- β-Si3N4(0001) with 6.0 NH2 and 6.0 NH per nm², band of the torsion of NH2 bonded to Hf (mixed with the wag of NH2 bonded to Hf; one mode per cell) at the reacting site before the step N-HfCl(NH2)2* + NH3 → N-Hf(NH2)3* + HCl (earlier: HfCl4 binds at N-H and loses Cl as HCl, then NH3 replaces the grafted group's Cl with NH2, releasing HCl (twice)), 1.5 nm² cell: r2SCAN+rVV10 (remark: such values missed their lab check in r2SCAN+rVV10; less sure, as it couples to atoms that were held) band position (harmonic approximation) 479 cm-1, harmonic frequency of the deuterated isotopologue (D replacing H) 367 cm-1
- amorphous InGaZnO$_{4}$ bearing 6.9 OH groups per square nanometer, C atom (bonded to 3 H and N; C-N 1.48 Å; one of 2 alike) of intact adsorbed Hf(NEtMe)4, coverage = 0.43/nm2: PBEsol ΔSCF on r2SCAN+rVV10 geometries (remark: not checked against measurements; one small patch, and a learned potential made the glass; the surface is metastable, as it has a lower form; at best metastable, as a reacted form is lower) C 1s binding-energy shift relative to gas-phase Hf(NEtMe)4 (C bonded to 3 H and N), averaged over 4 atoms of this kind -0.38 eV
- c-boron nitride, defect pair of substitutional Mg on the B site and an interstitial H atom, q = -2: r2SCAN meta-GGA (remark: such values missed their lab check) initial-state N 1s ΔBE referenced to the defect-free host (1 atom, distance to defect center 1.8 Å, algebraic minimum over 2 nonequivalent sites at that distance) -3.28 eV, initial-state ΔE$_{B}$(N 1s) w.r.t. perfect crystal (avg. of 2 atoms at r = 1.8 Å from defect center, higher-valued of 2 site types at this r) -2.92 eV, N 1s BE(defective) − BE(pristine), initial state only, 2-atom mean for the lower-valued of 2 kinds of site at 2.4 Å from the defect centre -1.53 eV, N 1s BE(defective) − BE(pristine), initial state only, single atom, higher-valued of 2 kinds of site at 2.4 Å from the defect centre -1.23 eV, ΔE$_{B}$(N 1s) w.r.t. perfect bulk (initial-state approx., 1 atom, 2.6 Å from defect center) -2.72 eV, ΔE$_{B}$(N 1s) w.r.t. perfect bulk (initial-state approx., 1 atom, 3.6 Å from defect center) -2.82 eV
- amorphous multicomponent oxide with In, Ga and Zn cations in a mole ratio of 2:1:2, O atom (bonded to 2 In and 2 Ga; 3.39 Å from the defect) at an O vacancy with one H 3.5 Å away (charge -1; as H on metal; the missing O was bonded to 2 In and 1 Zn; the metals nearest to the vacant site are In at 1.6 Å, Zn at 1.7 Å, Zn at 1.8 Å, In at 3.6 Å and Zn at 4.0 Å): r2SCAN meta-GGA (remark: not checked against measurements; a learned potential made the glass; metals trap two of the electrons, and in HSE06 such forms are almost never as stable as charge +1; without the cell's charged background, about 0.2 eV higher per unit of positive charge; with the core hole its sign may differ) O 1s binding energy shift in the initial-state approximation, relative to the O mean in the pristine film 0.15 eV, initial-state chemical shift of the O 1s XPS binding energy from the same atom's defect-free value -0.18 eV
- unsupported 6-cation-layer (100) slab cleaved from ferroelectric o-Hf$_{0.5}$Zr$_{0.5}$O$_{2}$ (Pca21), polarization along c, alternating Hf and Zr planes, 2 O per 26 Å² cell on each surface replaced by 2 F each: LDA on r2SCAN+rVV10 geometries (remark: not checked against measurements; the bare film is only metastable) reaction energy ΔE$_{r}$ of the pristine film with HF, releasing H$_{2}$O, per O replaced by 2 F (negative if favourable) -2.368 eV
- H adatom on Rh(111) precovered with 5.0 I atoms per nm², A = 1.01 nm²: RPBE//rev-vdW-DF2 (remark: the same calculation in rev-vdW-DF2 missed its lab check on clean surfaces) E$_{form}$ (ref. H$_{2}$(g)) -0.18 eV, change in adsorption energy relative to the clean surface (positive = weaker binding) 0.20 eV
- amorphous SiO2 with 4.1 OH per nm², band of the wag of CH2 bonded to C and N (mixed with the umbrella of CH3 bonded to C; 2 modes per cell) at the reacting site before the step O-H* + (O)2Hf(NEtMe)2* → (O)3Hf(NEtMe)* + HNEtMe (earlier: Hf(NEtMe)4 binds at O-H and loses NEtMe as HNEtMe, then the grafted group loses NEtMe as HNEtMe to another O-H), 1.5 nm² cell: DFT (PBEsol) (remark: not checked against measurements; one small patch, and a learned potential made the glass; rough, from few k-points) infrared band strength per cell, summed over the two in-plane axes 64 km/mol
- V_O in a-In-Ga-Zn-O (In:Ga:Zn = 10:1:1): DD-PBE0 (remark: a learned potential made the glass; not checked against measurements) standard deviation over samples of the barrier to long-range migration out of the deepest site, charge state +2 0.23 eV
- θ-Al2O3 [C2/m], Mg on Al's site next to Mg on Al's site, charge 0, spin 1, on the Al site with 6 O at a mean 1.93 Å and the Al site with 6 O at a mean 1.93 Å, about Ci symmetry, nucleus: Mg with 6 O at 1.96 to 2.13 Å, part of the defect, 2.13 Å from the atom with the most spin, mean of 2 alike: DD-PBE0 on HSE06 geometries (remark: the sign means little, as η is near 1) ²⁵Mg quadrupolar coupling constant C$_{Q}$ 8.97 MHz
- Ge(111), with one H on each top Ge atom, ordered monolayer of the alkyne C12H5F17 (Ge-H* + R-C≡CH → Ge-CH=CHR*, R = 1H,1H,2H,2H-perfluorodecyl), 2.89 molecules per nm², 2 per cell: r2SCAN+rVV10 on rev-vdW-DF2 geometries (remark: not checked against measurements) ΔE$_{rxn}$ per molecule (vs uncoated surface + gas, negative if favourable) -2.83 eV
- O vacancy with added 2 F near the interface of SiO2 on Si0.5Ge0.5(001) strained to Si, 0.3 angstroms inside the Si$_{0.5}$Ge$_{0.5}$ from interface 1: HSE06 hybrid DFT (remark: one site in one model) M$_{tot}$ (spin) for charge state +2 0.00 μ_B
- BaTiO$_{3}$ in the perovskite structure with 1 Ca and 1 Zr substituting for Ba and Ti, respectively, per 8 f.u., single SQS, zero stress, space group R3m, pseudocubic axes a ≤ b ≤ c: PBEsol on r2SCAN+rVV10 geometries (remark: this method missed its lab check) aa component of the electronic dielectric tensor 5.69, bb component of the electronic dielectric tensor 5.69, high-frequency dielectric constant along c 5.69
- 4H-silicon carbide [No. 186], defect pair of substitutional Ti on the Si site and the C self-interstitial, 4H polytype, charge +1, spin 1/2, on the quasi-cubic site of Si, about Cs symmetry, nucleus: C with 1 C at 1.29 Å, 2 Si at 1.89 Å and 1 Ti at 2.31 Å, with the most spin: r2SCAN on HSE06 geometries (remark: this charge is never the stable one; in a test radical the isotropic part was over 25% off the all-electron value) carbon-13 contact hyperfine coupling 51.3 MHz, axial component b of the carbon-13 hyperfine tensor (A∥ = a + 2b) 28.7 MHz
- monoclinic hafnium dioxide [No. 14], defect pair of substitutional Lu on the Hf site and substitutional Ti on the Hf site, charge -1, atom: Ti with 7 O at 1.83 to 2.41 Å, part of the defect: PBEsol ΔSCF on r2SCAN geometries (remark: such values missed their lab check, which had only other elements) Ti 2p core-level shift with respect to Ti_Hf in the 0 charge state -0.29 eV
- the reaction Si2H6* → SiH3SiH2* + H* on Si-terminated HfSi(210) (axes b < c < a): r2SCAN+rVV10//rev-vdW-DF2 (remark: the same calculation in rev-vdW-DF2 missed its lab check; an adsorbate has partly split) E$_{a}$ from the adsorbed reactant 0.50 eV
- a-InGaO (In:Ga = 3:1), In atom (bonded to 4 O; 3.92 Å from the defect) at interstitial H (charge -1; as H on metal; nearest metals In at 1.8 Å, In at 2.1 Å, In at 2.3 Å, In at 2.8 Å and In at 3.5 Å): r2SCAN meta-GGA (remark: not checked against measurements; a learned potential made the glass; usually not the lowest form at this charge; without the cell's charged background, about 0.2 eV higher per unit of positive charge; with the core hole its sign may differ) In 1s binding energy shift in the initial-state approximation, relative to the In mean in the pristine film 0.38 eV, initial-state chemical shift of the In 1s XPS binding energy from the same atom's defect-free value -0.04 eV
- one Co atom coadsorbed with 0.25 monolayer of C on Cu(100): r2SCAN+rVV10 (remark: this method missed its lab check on metal adatoms; the added element's arrangement is assumed) E$_{b}$ of the adatom relative to the free atom (negative = bound) -3.358 eV
- gaseous Sn(NMe2), name: (dimethylamido)tin: binary-encounter-Bethe (BEB) theory on G0W0 levels//ωB97X-D3(BJ) (remark: not checked against measurements) electron-impact TICS at 50 eV 13.5 Å², electron-impact TICS at 70 eV 13.6 Å², electron-impact TICS at 100 eV 12.8 Å², electron-impact TICS at 200 eV 9.65 Å², electron-impact TICS at 500 eV 5.47 Å², electron-impact TICS at 1000 eV 3.27 Å²
- a single Cl adatom on Re(0001): transition-state theory on RPBE with r2SCAN+rVV10's prefactor (remark: the same calculation in r2SCAN+rVV10 missed its lab check on barriers) rate constant k$_{hop}$(25 °C) per path, easiest direction 3e+09 s⁻¹, rate constant k$_{hop}$(100 °C) per path, easiest direction 1.3e+10 s⁻¹, rate constant k$_{hop}$(250 °C) per path, easiest direction 7.3e+10 s⁻¹, rate constant k$_{hop}$(400 °C) per path, easiest direction 1.9e+11 s⁻¹
- (2×2) phase of fcc-site O on Ir(111) at 1/4 ML coverage, C atom (bonded to O and Co, and to Ir of the surface; one of 2 alike) of intact adsorbed dicobalt hexacarbonyl tert-butylacetylene, coverage = 0.98/nm2: RPBE ΔSCF on r2SCAN+rVV10 geometries (remark: not checked against measurements; at best metastable, as a reacted form is lower) core-level C 1s binding-energy shift (relative to C bonded to O and Co in gaseous CCTBA, a mean over 6 such atoms, after adding the adsorbate-free surface's work function) -1.81 eV
- amorphous In-Ga oxide (In:Ga = 2:1), O atom (bonded to 2 In and 2 Ga; 3.91 Å from the defect) at an O vacancy holding two H (charge +2; as one H on metal and a hydroxyl; the missing O was bonded to 4 In; nearest metals In at 2.1 Å, In at 2.2 Å, In at 2.5 Å, In at 2.6 Å and Ga at 3.6 Å): HSE06 on r2SCAN geometries (remark: such values missed their lab check; a learned potential made the glass) ¹⁷O quadrupole coupling constant (C_Q) -2.86 MHz
- Nb(CH$_{3}$)$_{3}$Cl$_{2}$ on the CH$_{3}$-modified NbSi$_{2}$(10$\bar{1}$2) slab (silicon termination, initial CH$_{3}$ surface density 6.5 per nm²), A = 1.53 nm²: rev-vdW-DF2 (remark: the surface itself rearranges; may include a further rebuilding of the surface) adsorbate net charge from Bader charge analysis -0.18 e, Δφ on adsorption 0.39 eV, highest adsorbate normal-mode frequency (harmonic approximation) 3031 cm-1
- reaction Ru(hfac)2(CO)2* → Ru(hfac)(CO)2* + hfac* on Ru(0001) precovered with 0.6 hfac per nm², 1.59 nm² cell, hfac: hexafluoroacetylacetonate: r2SCAN+rVV10//rev-vdW-DF2 (remark: the same calculation in rev-vdW-DF2 missed its lab check on clean surfaces' barriers; any barrier to entering the layer is left out; DFT didn't follow the whole path) TS energy vs. gas-phase reactant -3.11 eV
- the reaction Co(CH2CHCH2)(CO)3* → Co(CO)3* + CH2CHCH2* on Co/Si-terminated CoSi(100) precovered with 6.4 Cl per nm², 1.56 nm² cell: rev-vdW-DF2 (remark: this method missed its lab check on clean surfaces' barriers; the surface itself rearranges; the layer rearranges into a higher form than its reference, and a lower one may exist; only an estimate, as no saddle converged) E$_{a}$ from the adsorbed reactant 1.73 eV, TS energy vs. gas-phase reactant 1.09 eV, E$_{TS}$(covered) − E$_{TS}$(clean), both relative to the gas phase 1.93 eV